First-principles data

Q: What does r²SCAN give for neutral H at an interstitial site (Hᵢ) in InGa₃B₂P₆ (space group P3m1) (36-atom cell, chemical potentials of the pure elements) (remark: doubtful: it includes the strain energy of another functional's geometry)?
A: The formation energy is 0.25 eV.

Task: estimate the PBEsol result for a neutral Ru vacancy (V_Ru) in RuCoAl₂ (space group P4/mmm) (32-atom cell, chemical potentials of the pure elements).
Answer: formation energy 1.71 eV

Task: estimate the PET-OMat-S+D3(BJ) (machine-learned potential) result for a neutral O vacancy (V_O) (site 2 of 2) in SiO₂ (space group Fddd) (36-atom host supercell, Si-rich regime).
Answer: formation energy 1.20 eV

Q: What does rev-vdW-DF2 give for a neutral W vacancy (V_W) in ordered W₀.₅Mo₀.₅Se₂ (space group P6̄m2) (24-atom cell, chemical potentials of the pure elements)?
A: The formation energy is 4.60 eV.

Q: What does PET-OMat-S (machine-learned potential) give for a neutral Zr vacancy (V_Zr) (next to 12 Zr) in ordered Hf₀.₂₅Zr₀.₇₅ (space group P6̄m2) (36-atom host supercell, Zr-rich regime)?
A: The formation energy is 2.24 eV.

Task: estimate the LDA result for a neutral Mo vacancy (V_Mo) (site 2 of 4) in Mo₄SSeTe₆ (space group P3m1) (36-atom cell, chemical potentials of the pure elements) (remark: doubtful: it includes the strain energy of another functional's geometry).
Answer: formation energy 3.24 eV

Task: estimate the PET-OMat-S (machine-learned potential) result for a neutral Cd vacancy in Cd2SSe (space group P-4m2) (32-atom cell, from the pure elements).
Answer: formation energy 3.55 eV

Q: What does r²SCAN give for a neutral Li interstitial in Zr3N4 (space group I-43d) (28-atom cell, Zr-rich)?
A: The formation energy is 0.93 eV.

Task: estimate the r²SCAN result for a neutral Ca vacancy (V_Ca) (site 2 of 2) in Ca₃LaSi₈ (space group P4̄m2) (24-atom cell, chemical potentials of the pure elements).
Answer: formation energy 3.15 eV

Task: estimate the PBE result for a neutral Au vacancy (next to 12 Au) in AgAu7 (space group Fm-3m) (32-atom cell, Ag-rich).
Answer: formation energy 0.46 eV

Q: What does LDA give for neutral O at an interstitial site (Oᵢ) in SnSi₂Ge₃ (space group P3m1) (24-atom cell, chemical potentials of the pure elements) (remark: doubtful: it includes the strain energy of another functional's geometry)?
A: The formation energy is -2.79 eV.

Task: estimate the SevenNet-0 (machine-learned potential) result for neutral H at an interstitial site (Hᵢ) in Pb₂HfTiO₆ (space group I4mm) (30-atom cell, chemical potentials of the pure elements).
Answer: formation energy 0.52 eV

Task: estimate the PBEsol result for a neutral H interstitial in TaWMoP3 (space group P3m1) (24-atom cell, from the pure elements).
Answer: formation energy 0.12 eV

Task: estimate the PBEsol result for a neutral Mg interstitial (Mgᵢ) in B4 MgS (biaxially strained by +1.6% in the (0001) plane, supercell of 36 atoms, sulfur-rich).
Answer: formation energy 6.08 eV

Task: estimate the PBEsol result for neutral Si on the C site (Si_C) (next to 1 Hf and 3 Si) in HfSiC₂ (space group P3m1) (32-atom cell, chemical potentials of the pure elements) (remark: doubtful: it includes the strain energy of another functional's geometry).
Answer: formation energy 1.35 eV

Q: What does PBEsol give for a neutral N vacancy (V_N) in calcite-type NaNO₃ (40-atom cell, chemical potentials of the pure elements)?
A: The formation energy is 3.04 eV.

Q: What does SCAN give for neutral B at an interstitial site (Bᵢ) in NbAl₁₂ (space group Im3̄) (26-atom host supercell, Al-rich regime) (remark: doubtful: it includes the strain energy of another functional's geometry)?
A: The formation energy is 0.39 eV.

Q: What does PW91 give for neutral Ge on the Hf site (Ge_Hf) in HfGeO₄ (space group Cmmm) (24-atom supercell, -0.8% in-plane biaxial strain, (010)-oriented in the ordered crystal's frame, pure-element reservoirs) (remark: doubtful: it includes the strain energy of another functional's geometry)?
A: The formation energy is 5.60 eV.

Task: estimate the AM05 result for a neutral Sn vacancy in SnSi7 (space group P-43m) (32-atom cell, Si-rich) (remark: doubtful: it includes the strain energy of another functional's geometry).
Answer: formation energy 4.07 eV

Task: estimate the MACE-MPA-0 (machine-learned potential) result for neutral H at an interstitial site (Hᵢ) in Cs₂AgYBr₆ (space group Fm3̄m) (30-atom cell, chemical potentials of the pure elements).
Answer: formation energy 2.40 eV

Task: estimate the SevenNet-l3i5+D3(BJ) (machine-learned potential) result for neutral S on the Se site (S_Se) (site 2 of 7) in W₂Mo₂SSe₇ (space group P3m1) (36-atom cell, chemical potentials of the pure elements).
Answer: formation energy -0.46 eV

Q: What does PBEsol give for neutral F at an interstitial site (Fᵢ) in In₄AsN₃ (space group P4̄3m) (32-atom cell, chemical potentials of the pure elements)?
A: The formation energy is -2.36 eV.

Task: estimate the revTPSS result for a neutral Ta vacancy in TiTaNbC3 (space group I4mm) (30-atom cell, from the pure elements) (remark: doubtful: it includes the strain energy of another functional's geometry).
Answer: formation energy 5.88 eV

Q: What does PBE give for a neutral Li vacancy (V_Li) (next to 4 Li and 4 Rh) in Li₂RhGa (space group F4̄3m) (32-atom cell, chemical potentials of the pure elements) (remark: doubtful: it includes the strain energy of another functional's geometry)?
A: The formation energy is 0.92 eV.